Calculated properties

Compound; Space group; Case; observed; Functional; Remark; Enthalpy of formation [eV/atom]
Hf5In3; Cmmm; -; -; HSE; -; -0.15
Cd2Hg3ZnS6; P3m1; -; -; HSE; -; -0.49
MgZn5S6; C222; -; -; PET-MAD-S 1.6 (machine-learned potential); -; -1.13
SnGa2GeP4; Fmm2; -; -; DFT-LDA; doubtful: it includes the strain energy of another functional's geometry; -0.06
Y3ZrIr2Rh2; P4mm; -; -; PET-OMAD-S (machine-learned potential); -; -0.80
MgSiAsP; C2; C2 ordering; -; SevenNet-0 (machine-learned potential); -; -0.38
Mn2Co4AlSn; R-3m; -; -; PET-OMat-S (machine-learned potential); -; -0.24
HfSi3C2Ge2; P-4m2; -; -; HSE; doubtful: it includes the strain energy of another functional's geometry; 0.08
Al6PAs2Sb3; Cm; -; -; PET-MAD-S 1.6 (machine-learned potential); -; -0.40
BiMoN2; R-3m; -; -; MACE-MPA-0 (machine-learned potential); doubtful: it relaxed to a cell whose proportions differ from the given one's by over 8%; 0.44
Zr3Zn4Si2; P-62m; -; -; GGA-PBEsol; -; -0.53
AgBiSe2; R3m; -; AgBiSe2 (P-3m1): formation enthalpy = -94.1 kJ/mol (298 K, EMF); WC; -; -0.02
La2RhPt3Sn4; P-4m2; -; -; GGA-PBEsol; -; -0.88
RbMoBr6; R-3m; -; -; AM05; doubtful: it includes the strain energy of another functional's geometry; -1.11
MnRu4Pb3; I4/mmm; -; -; vdW-DF-C09; doubtful: it includes the strain energy of another functional's geometry; 0.51
Ag8Sn; I4/mmm; -; -; SOGGA11; -; -0.04
TaW5Re; Fmm2; -; -; r²SCAN; -; 0.00
V3MoC4; Imma; -; -; revTPSS; doubtful: it includes the strain energy of another functional's geometry; -0.42
NiBeZn2S4; I-42m; -; -; optB86b-vdW; doubtful: it includes the strain energy of another functional's geometry; -0.76
Fe3Co2Ni; P-3m1; -; -; revTPSS; doubtful: it includes the strain energy of another functional's geometry; -0.01
PbCd4Se2Te3; I-4m2; -; -; GGA-PBEsol; -; -0.36
Ba3Nb2TiO9; P-3m1; -; -; optB86b-vdW; doubtful: it includes the strain energy of another functional's geometry; -3.26
NiRu7; Fm-3m; -; -; MS0; -; 0.17
YRu4Pb6; I-42m; -; -; PET-OMat-S (machine-learned potential); -; 0.12
K2Na3Br5; C2/m; -; -; TPSS; doubtful: it includes the strain energy of another functional's geometry; -1.72
HfSn4Se10; P-3m1; -; -; SevenNet-0+D3(BJ) (machine-learned potential); doubtful: it relaxed to a cell whose proportions differ from the given one's by over 8%; -0.60
Sb5AlN3As3; P3m1; -; -; HSE; doubtful: it includes the strain energy of another functional's geometry; 0.39
Mn6C2O; P4_2/mnm; -; -; HSE; doubtful: the cell isn't fully relaxed; -0.04
ZrAgF6; Fm-3m; -; -; rSCAN; doubtful: it includes the strain energy of another functional's geometry; -2.95
Pt3Ni2Al; Cmmm; -; -; SevenNet-0 (machine-learned potential); -; -0.44
Mg2HgCdTe4; P3m1; -; -; SevenNet-0 (machine-learned potential); -; -0.61
Sr2Au6In; Fm-3m; -; -; vdW-DF3-opt2; doubtful: it includes the strain energy of another functional's geometry; -0.53